HSE06-D3(BJ)//r2SCAN+rVV10 gives the reaction Ga* + 3 F* + 2 Si(CH3)3(OCH3)(g) → GaF(OCH3)2(g) + 2 SiF(CH3)3(g) at the added Ga atom (originally bonded to 6 F) on GaF3(01-12) with one added GaF3 unit (2.01 nm² cell) (remark: r2SCAN+rVV10 missed its lab check on which materials etch) a ΔE_rxn per atom removed (overall reaction) of 1.93 eV. RPBE//r2SCAN+rVV10 gives the reaction Hf* + 4 F* + 2 Ga(NMe2)3(g) → Hf vacancy + HfF2(NMe2)2(g) + 2 GaF(NMe2)2(g) at a top Hf atom (originally bonded to 6 F; already out on the surface, 6.3 Å from its lattice site) on fluorinated monoclinic HfO2(-111) surface at a F coverage of 18.3 nm⁻² (1.31 nm² supercell with the surface rebuilt) (remark: r2SCAN+rVV10 missed its lab check on which materials etch; the surface has many rebuilt forms, and lower ones may exist; the surface is metastable, as it has a lower form) a ΔE_rxn per atom removed (overall reaction) of 1.51 eV.